DFT results

With GGA-PBEsol, we obtain for Y3AsP2O12 (space group C222) a conduction-band effective mass of 0.82 m_0.

Calculations on Rb2Ga2Se3S (space group P1) with GGA-PBEsol yield a conduction-band effective mass of 0.26 m_0.

Calculations on CaOCl (space group C2/m) with r2SCAN+D3(BJ)-ATM (remark: doubtful) yield a conduction-band effective mass of 1.28 m_0.

With HSE06, we obtain for K2HF (space group R-3m) a conduction-band effective mass of 0.56 m_0.

Calculations on Y2NbVO8 (space group I-4m2) with GGA-PBEsol yield a conduction-band effective mass of 1.33 m_0.

Calculations on BeAg2I4 (space group I-42m) with HISS yield a conduction-band effective mass of 0.27 m_0.

With r2SCAN+D3(BJ), we obtain for an atomically thin sheet of β-arsenic tritelluride (1 layer) a conduction-band effective mass of 0.08 m_0.

With vdW-DF3-opt1, we obtain for BaSb2B2O7 (space group R32) a conduction-band effective mass of 0.65 m_0.

With GGA-PBEsol, we obtain for Bi4MoWO12 (space group Cm) (remark: doubtful) a conduction-band effective mass of 3.42 m_0.

With r2SCAN+SOC, we obtain for Cs2Pb2STe2 (space group C2/m) a conduction-band effective mass of 1.11 m_0.

With r2SCAN+rVV10, we obtain for TiMnO4 (space group P2/c) (remark: not the ground state) a conduction-band effective mass of 1.01 m_0.

With r²SCAN, we obtain for an atomically thin sheet of SnGeO3 (space group R-3) (2 layers) a conduction-band effective mass of 0.73 m_0.

With r2SCAN+D3(BJ)-ATM, we obtain for ZrSHBr (space group R3m) a conduction-band effective mass of 0.95 m_0.

Calculations on ZrSnS4 (space group Pmc2_1) with LAK yield a conduction-band effective mass of 0.51 m_0.

Calculations on RbKCu2H4 (space group F-43m) with LDA (remark: doubtful) yield a conduction-band effective mass of 0.36 m_0.

Calculations on Sb6TeO12 (space group R-3) with SOGGA11 yield a conduction-band effective mass of 2.03 m_0.